Computed values

AlAuTi (I4mm, #107)
functional: rSCAN
DOS near E$_{F}$ (about ±0.2 eV): 0.501 states/eV per atom
mean Fermi velocity ⟨v$_{F}$⟩: 4.345 10⁵ m/s

MoAs2 (C2/m), on the lattice of TaAs2
functional: LDA
DOS near E$_{F}$ (about ±0.2 eV): 0.417 states/eV per atom

Cu$_{4}$ZnS$_{4}$Te (I$\bar{4}$, #82)
functional: vdW-DF-cx
DOS near E$_{F}$ (about ±0.2 eV): 0.672 states/eV per atom

Fe3Al2Ge (P-3m1)
functional: r²SCAN
remark: doubtful
DOS near E$_{F}$ (about ±0.2 eV): 0.832 states/eV per atom
spin polarization near E$_{F}$: -65.94 %
elastic stiffness c11: -235.9 GPa
elastic stiffness c12: 32.17 GPa
elastic stiffness c13: -206.0 GPa
elastic stiffness c33: 76.44 GPa

ScPdNi4 (F-43m), +3% uniaxial strain along [110]
functional: r²SCAN
DOS near E$_{F}$ (about ±0.2 eV): 1.082 states/eV per atom
strain energy E$_{s}$: 7.470 meV/atom
uniaxial stress (+ tensile, − compressive): 6.122 GPa

PtW (Amm2, #38)
functional: GGA-PBEsol
DOS near E$_{F}$ (about ±0.2 eV): 0.565 states/eV per atom
Hill shear modulus: 148.9 GPa
modulus of elasticity (Hill average): 387.0 GPa
ν$_{H}$: 0.299
polycrystalline P-wave velocity: 5.002 km/s
transverse acoustic velocity v$_{T}$ in polycrystalline form: 2.678 km/s

TaZrC (R3m, #160), fixed TiTaC cell
functional: r²SCAN
DOS near E$_{F}$ (about ±0.2 eV): 0.563 states/eV per atom
mean Fermi velocity ⟨v$_{F}$⟩: 4.544 10⁵ m/s
polarization-averaged intraband plasma energy: 5.297 eV
ħω_p,ab: 5.107 eV
c-axis unscreened plasma energy: 5.657 eV
direction-averaged ρλ: 9.733 10⁻¹⁶ Ω m²

RhCa$_{2}$N$_{2}$ (I4/mmm, #139)
functional: GGA-PBEsol
DOS near E$_{F}$ (about ±0.2 eV): 0.687 states/eV per atom
Hill shear modulus: 49.86 GPa
modulus of elasticity (Hill average): 126.9 GPa
elastic stiffness c11: 122.5 GPa
elastic stiffness c12: 66.64 GPa
elastic stiffness c13: 61.58 GPa

Sn$_{2}$Sc$_{6}$O (P$\bar{3}$m1, #164)
functional: GGA-PBEsol
DOS near E$_{F}$ (about ±0.2 eV): 1.152 states/eV per atom
Hill shear modulus: 53.41 GPa
modulus of elasticity (Hill average): 133.3 GPa
elastic stiffness c11: 158.1 GPa
elastic stiffness c12: 54.41 GPa
elastic stiffness c13: 51.33 GPa

PtSnS$_{2}$Te$_{2}$ (P3m1, #156), biaxially strained by +2% in the (0001) plane
functional: SCAN
DOS near E$_{F}$ (about ±0.2 eV): 0.310 states/eV per atom

Pt$_{3}$Ru$_{2}$ (R$\bar{3}$m, #166), (0001) biaxial strain, ε$_{∥}$ = +2.4%, ε$_{⊥}$ = 0
functional: GGA-PBEsol
DOS near E$_{F}$ (about ±0.2 eV): 1.155 states/eV per atom
strain energy E$_{s}$: 36.31 meV/atom
mean in-plane normal stress in the tension-positive convention: 15.58 GPa

PtCaGeSi$_{2}$ (I4mm, #107)
functional: vdW-DF3-opt2
DOS near E$_{F}$ (about ±0.2 eV): 0.282 states/eV per atom

NiTiSi$_{4}$ (P4/mmm, #123), biaxially strained by +0.8% in the (100) plane
functional: WC
DOS near E$_{F}$ (about ±0.2 eV): 0.367 states/eV per atom

Cu$_{2}$Ni$_{3}$ (R$\bar{3}$m, #166), at p = 8 GPa
functional: PBEsol+SOC
DOS near E$_{F}$ (about ±0.2 eV): 1.141 states/eV per atom
largest local spin magnetic moment μ$_{spin}$: 0.472 μ_B
largest absolute orbital contribution to an atom's magnetic moment: 0.036 μ_B

NiLa$_{2}$P$_{2}$ (I4/mmm, #139), biaxially strained by -1.5% in the (100) plane
functional: r2SCAN-L
DOS near E$_{F}$ (about ±0.2 eV): 0.280 states/eV per atom
strain energy E$_{s}$: 5.704 meV/atom
mean in-plane normal stress in the tension-positive convention: -2.122 GPa

ZrIn2Ga (I4/mmm), at 1 GPa
functional: HSE
DOS near E$_{F}$ (about ±0.2 eV): 0.256 states/eV per atom
mean Fermi velocity ⟨v$_{F}$⟩: 8.462 10⁵ m/s